First-principles data

| crystal | symmetry | functional | calculated bandgap [eV] |
|---|---|---|---|
| Li2TlSbCl6 | R-3 | HSE06 | 3.55 |
| SnEuSi3O9 | No. 188 | HSE06 | 2.27 |
| C11H11BrN2O2 | No. 4 | r²SCAN+rVV10 | 1.69 |
| CsMnP6O18 | P-1 | HSE06 | 2.18 |